First-principles data

| Compound | Space group | Case | Theory | Remark | Result |
|---|---|---|---|---|---|
| AlTiN | P-3m1 | - | r2SCAN meta-GGA | the magnetic order is undecided | magnetization M 0.15 μB per atom |
| Au₂MoO₄(CO₂) | I-42m | - | r²SCAN+rVV10 | - | mean atomic volume 16.2 Å³ per atom |
| HgNbSe₃ | P2₁ | - | r²SCAN+rVV10 | - | site magnetic moment (max.) 0.51 μ_B; saturation magnetisation μ_0M_s 0.00 T; min(E_non-FM) − EFM -9 meV per magnetic atom |
| Re(NH₃)₂O(OH)₂·2H₂O | P2₁/c | - | r²SCAN+rVV10 | - | crystallographic density Dx 3.51 g/cm3; E_hull (compound itself excluded from the hull) 34 meV per atom; cohesive energy of the solid 3.85 eV per atom |
| perovskite MnVO₃ | - | - | r²SCAN+U | - | incompressibility 198 GPa |
| Rh₂SiSe₅ | P2/m | - | r²SCAN+rVV10 | - | magnetization M 0.00 μB per atom |
| AuSbTe₃ | R-3m | - | r²SCAN+rVV10 | - | magnetization M 0.00 μB per atom |
| AlTh₂ON₃ | I4mm | - | r2SCAN meta-GGA | - | ΔHf -2.16 eV per atom |
| BaMn₃FeF₁₁ | P6₃ | - | PBE0 | - | calculated Eg^dir 3.52 eV; crystallographic density Dx 4.14 g/cm3; E_hull (compound itself excluded from the hull) 26 meV per atom |
| La₂Co₃CuGe₄ | P-4m2 | (102) slab | r2SCAN meta-GGA | - | surface energy σ 1.25 J m-2 |
| Zn3In2N4 | R3m | - | r2SCAN meta-GGA | - | magnetization M 0.00 μB per atom |
| TiMoFe₄ | F-43m | - | r2SCAN meta-GGA | - | crystallographic density Dx 7.75 g/cm3; E_hull (compound itself excluded from the hull) 123 meV per atom; cohesive energy of the solid 4.82 eV per atom; density of states at the Fermi level 1.00 per eV per atom |
| Cu₃ZrO₅ | P2₁ | - | r2SCAN meta-GGA | - | ΔHf -1.72 eV per atom |
| Sc₂ZrFe₃Ge₃ | Pnma | - | r2SCAN meta-GGA | the magnetic order is undecided | magnetization M 0.80 μB per atom |
| LaYGa₂O₆ | C2 | - | r2SCAN meta-GGA | - | ΔHf -2.99 eV per atom |
| Zr₂CO₆ | P-1 | - | r²SCAN+rVV10 | - | calculated energy gap 4.08 eV |